[r2SCAN meta-GGA] Σ3(22-1)/(001)[1-10] asymmetric tilt GB in diamond cubic Ge (remark: from thin grains and few k-points, so it can be tenths of an eV off; the two grains' band edges are offset, which narrows the gap): highest occupied level relative to the bulk valence band maximum = -0.07 eV, lowest empty level relative to the bottom of the bulk conduction band = -0.31 eV
[r2SCAN meta-GGA] the (212) twin boundary in rutile SnO2 (remark: from thin grains and few k-points, so it can be tenths of an eV off; the two grains' band edges are offset, which narrows the gap): highest occupied level relative to the bulk valence band maximum = -0.06 eV, lowest empty level relative to the bottom of the bulk conduction band = -0.03 eV
[r2SCAN meta-GGA] monoclinic ZrO2 with a (111) twin boundary (remark: from thin grains and few k-points, so it can be tenths of an eV off; the two grains' band edges are offset, which narrows the gap): highest occupied level relative to the bulk valence band maximum = 0.22 eV, lowest empty level relative to the bottom of the bulk conduction band = 0.09 eV
[GGA-PBEsol] Σ83 (735)[11-2] symmetric tilt grain boundary in diamond-cubic C (remark: from thin grains and few k-points, so it can be tenths of an eV off): highest occupied level relative to the bulk valence band maximum = -0.22 eV, lowest empty level relative to the bottom of the bulk conduction band = -0.07 eV
[r2SCAN meta-GGA] monoclinic HfO2 with a (-103) twin boundary (remark: from thin grains and few k-points, so it can be tenths of an eV off; the two grains' band edges are offset, which narrows the gap; a lower structure may exist; may depend on the cell's size): highest occupied level relative to the bulk valence band maximum = 0.17 eV, lowest empty level relative to the bottom of the bulk conduction band = -0.14 eV
[r2SCAN meta-GGA] Σ17 (334)[1-10] symmetric tilt boundary of a diamond-cubic silicon bicrystal (remark: from thin grains and few k-points, so it can be tenths of an eV off; may depend on the cell's size): highest occupied level relative to the bulk valence band maximum = -0.03 eV, lowest empty level relative to the bottom of the bulk conduction band = -0.01 eV